crystal & space group & system & functional & remark & formation energy E$_f$ [eV] \\
\hline
Sr2TiNbO6 & P4/mmm & neutral C interstitial, 30-atom cell, from the pure elements & DFT (PBE) & doubtful: it includes the strain energy of another functional's geometry & 4.7 \\
ordered HfS$_{1.5}$Se$_{0.5}$ & P3m1, trigonal & neutral Se vacancy (V$_\text{Se}$), 24-atom cell, μ$_i$ = μ$_i$(pure element) & MACE-MPA-0+D3(BJ) (machine-learned potential) & - & 3.1 \\
KRbAu2 & Fm-3m & neutral Rb-on-K antisite, 32-atom cell, from the pure elements & DFT (r2SCAN) & doubtful & 0.0 \\
GeSi$_2$O$_6$ & C2, monoclinic & neutral Si on the Ge site (Si$_\text{Ge}$), 36-atom cell, μ$_i$ = μ$_i$(pure element) & SCAN & doubtful: it includes the strain energy of another functional's geometry & -4.1 \\
delafossite InCuO$_2$ & R$\bar{3}$m, rhombohedral & neutral Cu on the In site (Cu$_\text{In}$), 28-atom cell, μ$_i$ = μ$_i$(pure element) & PET-OMat-S (machine-learned potential) & - & 3.0 \\
ordered In$_{0.25}$Ga$_{0.75}$S & P3m1, trigonal & neutral Ga vacancy (V$_\text{Ga}$) (site 1 of 3), 32-atom cell, μ$_i$ = μ$_i$(pure element) & PBE+D3(BJ) & - & 2.7 \\
TaWS$_4$ & P$\bar{6}$m2, hexagonal & neutral Ta on the W site (Ta$_\text{W}$), 24-atom cell, μ$_i$ = μ$_i$(pure element) & PBE+D3(BJ) & - & -0.7 \\
ordered BiSbSe$_{1.5}$Te$_{1.5}$ & P$\bar{1}$, triclinic & neutral Bi on the Sb site (Bi$_\text{Sb}$), 30-atom cell, μ$_i$ = μ$_i$(pure element) & BLYP+D3(BJ) & doubtful: it includes the strain energy of another functional's geometry & -0.2 \\